Computed values

PBEsol on r²SCAN geometries run on AsIn (F-43m, #216), slip by 1/2[1-10] on (111), in the shuffle set (remark: not checked against measurements) finished: unstable SFE with out-of-plane relaxation only = 744 mJ/m²
PBEsol on r²SCAN geometries run on NiSi2 (Fm-3m, #225), slip by [100] on (001), between atomic planes 1.31 Å apart, under 2% tensile biaxial strain in the plane (remark: not checked against measurements) finished: unstable SFE with out-of-plane relaxation only = 1505 mJ/m²
PBEsol on r²SCAN geometries run on Si2Ti (Fddd, #70), slip by 1/2[01-1] on (011), between atomic planes 2.08 Å apart, axes b < a < c (remark: not checked against measurements) finished: unstable SFE with out-of-plane relaxation only = 2196 mJ/m²
PBEsol on r²SCAN geometries run on GaN (P6_3mc, #186), slip by 1/3[-12-10] on (10-10), between atomic planes 0.92 Å apart, between its closer planes (remark: not checked against measurements) finished: unstable SFE with both in-plane and out-of-plane relaxation = 2651 mJ/m²
LDA on r²SCAN geometries run on PdSi (Pnma, #62), slip by [100] on (010), between atomic planes 1.72 Å apart, axes b < a < c (remark: not checked against measurements) finished: unstable SFE with out-of-plane relaxation only = 1471 mJ/m²
PBEsol on r²SCAN geometries run on Os (P6_3/mmc, #194), slip by 1/3[-12-10] on (10-11) (remark: not checked against measurements) finished: unstable SFE with both in-plane and out-of-plane relaxation = 2024 mJ/m²
HSE06 on r²SCAN geometries run on ZnSe (F-43m), slip by 1/2[1-10] on (111), in the shuffle set, under 3% tensile strain along the plane's normal, counting the work against that constant stress (remark: not checked against measurements) finished: unstable SFE with out-of-plane relaxation only = 819 mJ/m²
PBEsol on r²SCAN geometries run on AlNi (Pm-3m, #221), slip by [001] on (110) (remark: not checked against measurements) finished: unstable SFE with both in-plane and out-of-plane relaxation = 749 mJ/m²
PBEsol on r²SCAN geometries run on TiAl (P4/mmm), slip by 1/2[1-10] on (111), under 3% compressive strain along the plane's normal, counting the work against that constant stress (remark: not checked against measurements) finished: unstable SFE with out-of-plane relaxation only = 1131 mJ/m²
HSE06 on r²SCAN geometries run on CSi (F-43m, #216), slip by 1/6[11-2] on (111), in the glide set, with 10×10²⁰ free holes per cm³ (remark: not checked against measurements) finished: unstable SFE with out-of-plane relaxation only = 2509 mJ/m², γ-surface energy at the full slip vector, atoms relaxed only perpendicular to the slip plane = -3.1 mJ/m²
RPBE on r²SCAN geometries run on Al3Sc (Pm-3m, #221), slip by 1/2[1-10] on (111), between atomic planes 2.36 Å apart (remark: not checked against measurements) finished: unstable SFE with both in-plane and out-of-plane relaxation = 593 mJ/m²
DFT (r2SCAN) run on CoSi (P2_13, #198), slip by [110] on (001), between atomic planes 1.28 Å apart (remark: not checked against measurements; a lower, probably false magnetic state was set aside; this method probably overstates the magnetism) finished: unstable SFE with out-of-plane relaxation only = 2831 mJ/m², fractional slip displacement at the energy maximum, relaxed only along the plane normal = 0.69
RPBE on r²SCAN geometries run on AlRh (Pm-3m, #221), slip by [001] on (110), under 3% compressive strain along the plane's normal, counting the work against that constant stress (remark: not checked against measurements) finished: unstable SFE with out-of-plane relaxation only = 1680 mJ/m²
LDA on r²SCAN geometries run on ZnO (P63mc), slip by 1/3[-12-10] on (10-10), between atomic planes 0.93 Å apart, between its closer planes (remark: not checked against measurements) finished: unstable SFE with out-of-plane relaxation only = 1735 mJ/m²
RPBE on r²SCAN geometries run on FeAl (Pm-3m), slip by 1/2[1-11] on (110) (remark: not checked against measurements) finished: unstable SFE with out-of-plane relaxation only = 756 mJ/m², γ-surface energy at the full slip vector, atoms relaxed only perpendicular to the slip plane = 233 mJ/m²
LDA on r²SCAN geometries run on InSb (F-43m, #216), slip by 1/2[1-10] on (111), in the shuffle set, under 2% compressive biaxial strain in the plane (remark: not checked against measurements) finished: unstable SFE with both in-plane and out-of-plane relaxation = 504 mJ/m²
PBEsol on r²SCAN geometries run on AuCu (P4/mmm, #123), slip by 1/2[10-1] on (111) (remark: not checked against measurements) finished: unstable SFE with out-of-plane relaxation only = 302 mJ/m², γ-surface energy at the full slip vector, atoms relaxed only perpendicular to the slip plane = 165 mJ/m²
LDA on r²SCAN geometries run on PbS (Fm-3m, #225), slip by 1/2[110] on (001), between atomic planes 2.99 Å apart (remark: not checked against measurements) finished: unstable SFE with out-of-plane relaxation only = 329 mJ/m²
RPBE on r²SCAN geometries run on SiTi (Pnma, #62), slip by [001] on (010), between atomic planes 1.82 Å apart, axes b < c < a (remark: not checked against measurements) finished: unstable SFE with out-of-plane relaxation only = 2027 mJ/m²
LDA on r²SCAN geometries run on AlAs (F-43m, #216), slip by 1/6[11-2] on (111), in the glide set, with 10×10²⁰ free electrons per cm³ (remark: not checked against measurements) finished: unstable SFE with out-of-plane relaxation only = 1319 mJ/m², γ-surface energy at the full slip vector, atoms relaxed only perpendicular to the slip plane = 47.6 mJ/m²
DFT (r2SCAN) run on CdTe (F-43m), slip by 1/2[1-10] on (111), in the shuffle set, under 2% tensile biaxial strain in the plane (remark: not checked against measurements) finished: unstable SFE with both in-plane and out-of-plane relaxation = 436 mJ/m², fraction of the full slip at which the generalized stacking fault energy peaks, also relaxed laterally = 0.5
LDA on r²SCAN geometries run on AuCu3 (Pm-3m, #221), slip by 1/2[1-10] on (111), between atomic planes 2.12 Å apart, under 2% tensile biaxial strain in the plane (remark: not checked against measurements) finished: unstable SFE with out-of-plane relaxation only = 653 mJ/m², γ-surface energy at the full slip vector, atoms relaxed only perpendicular to the slip plane = 173 mJ/m²
LDA on r²SCAN geometries run on Ge (P63/mmc), slip by 1/3[-12-10] on (10-10), between atomic planes 1.15 Å apart, between its closer planes (remark: not checked against measurements) finished: unstable SFE with both in-plane and out-of-plane relaxation = 1754 mJ/m²
HSE06 on r²SCAN geometries run on InN (P6_3mc, #186), slip by 1/3[1-100] on (0001), in the glide set, with 2×10²⁰ free holes per cm³ (remark: not checked against measurements; the cell has little or no gap) finished: unstable SFE with out-of-plane relaxation only = 1436 mJ/m², γ-surface energy at the full slip vector, atoms relaxed only perpendicular to the slip plane = 99.7 mJ/m²